monoclinic HfO₂ in No. 14, Nb_Hf–Va_O complex, charge -1, spin 1, on the O site with 4 Hf at a mean 2.20 Å, about C1 symmetry, nucleus: Nb with 6 O at 2.12 to 2.26 Å, part of the defect and with the most spin; HSE (remark: not checked against measurements); ⁹³Nb quadrupole coupling constant e²Qq/h: -29.1 MHz; asymmetry of the EFG tensor: 0.89
P in No. 64, black-phosphorus-type structure, axes a < c < b, in tension along [100], other stresses relaxed; r²SCAN+rVV10; [010] lateral strain at a longitudinal tensile strain of 1%: -0.1 %; [010] lateral strain at a longitudinal tensile strain of 2.5%: -0.5 %; [010] lateral strain at a longitudinal tensile strain of 5%: -1.1 %; [010] lateral strain at a longitudinal tensile strain of 7.5%: -1.9 %; [010] lateral strain at a longitudinal tensile strain of 10%: -2.8 %; [010] lateral strain at a longitudinal tensile strain of 12.5%: -3.7 %
wurtzite-type Al₀.₇₅Sc₀.₂₅N with zinc substituted on 8.33% and titanium on 8.33% of the cation sites, stress-free, one quasi-random Al28Sc12Ti4Zn4N48 cell, lowest unconstrained path found for polarization reversal in 48 formula units; HSE06 on r²SCAN+rVV10 geometries; computed band gap (at the transition state): 2.83 eV
Pca2₁ HfO₂ with Al on 6.25% and W on 3.12% of the cation sites, stress-free, one quasi-random Hf29Al2WO64 cell; r²SCAN+rVV10; average low-frequency dielectric constant at constant strain: 22.3; ε11^S (static, a = long axis): 18.6; κ along b (static, fixed strain): 24.4; static k value along the polar c axis at fixed strain: 24.0
gaseous SiMe3(OPh), name: trimethyl(phenoxy)silane; binary-encounter-Bethe (BEB) theory on G0W0 levels//ωB97X-D3(BJ) (remark: not checked against measurements); electron kinetic energy at the ionisation cross-section peak (E_peak): 72 eV
hydroxylated α-cristobalite SiO₂(101) (single silanols, 4.9 OH/nm²), reaction O-H* + InMe2(dmp) → O-InMe(dmp)* + CH4 (first ligand exchange; dmp = 3-dimethylaminopropyl), 1.63 nm² cell; transition-state theory on HSE06-D3(BJ)//r²SCAN+rVV10 with a ωB97M-V cluster correction (remark: r2SCAN+rVV10 missed its lab check on barriers); decadic logarithm of the unimolecular rate constant (s⁻¹) for reaction of the adsorbed complex at 100 °C: 3.3; decadic logarithm of the unimolecular rate constant (s⁻¹) for reaction of the adsorbed complex at 200 °C: 5.4; decadic logarithm of the unimolecular rate constant (s⁻¹) for reaction of the adsorbed complex at 300 °C: 6.8; decadic logarithm of the unimolecular rate constant (s⁻¹) for reaction of the adsorbed complex at 400 °C: 7.7
the gas-phase ligand exchange Ti(N(CH3)2)3Cp + SiH2Cl2 → Ti(N(CH3)2)2CpCl + SiH2ClN(CH3)2; ωB97X-D3(BJ); Ti–Cl internuclear separation for the new bond in the first-listed product: 2.29 Å; Mayer bond order of the new Ti-Cl bond in the first product: 1.06; Hirshfeld atomic charge of titanium in product 1: 0.39 e; newly formed Si–N bond distance in product 2: 1.70 Å; second-product Mayer bond order for the newly created Si–N bond: 1.21; Hirshfeld partial charge q(Si) in the second product: 0.36 e
reaction of adsorbed cyclo[C(CH₃)CCCHCH(O)] with adsorbed O to adsorbed cyclo[C(CH₂)CCCHCH(O)] and OH on Ir(100); optB88-vdW//rev-vdW-DF2 (remark: not checked against measurements); ΔE_rxn (species adsorbed separately): -0.02 eV